DFT results

crystal	system	theory	remark	binding energy before reaction (negative if bound) [eV]	reaction energy ΔE, separated reactants → separated products [eV]	energy of the separated products relative to the separated reactants, at the best site found [eV]	reaction energy ΔE, separated reactants → adsorbed products (before desorption) [eV]	desorption energy of the gaseous product [eV]
hydroxylated α-cristobalite SiO2(101) with 4.9 single silanols per nm²	reaction O-WCl4* + H2 → O-WHCl3* + HCl (co-reactant's ligand exchange; following O-H* + WCl5 → O-WCl4* + HCl; the grafted W is bonded to one O and one OH of the surface), 1.63 nm² simulation cell	r2SCAN+rVV10	not checked against measurements	-0.09	1.09	1.01	0.78	0.32